First-principles data

According to r2SCAN meta-GGA, the complex formed by Ga incorporated on the Ti sublattice and a H interstitial defect in rutile TiO2 [P42/mnm, no. 136] (charge 0, atom: Ti with 6 O at 1.85 to 2.13 Å and 1 H at 2.37 Å, 2.4 Å from the defect) has a ground-state q_Bader(Ti) of 2.33 e and a change in Ti Bader charge relative to the perfect crystal of -0.02 e.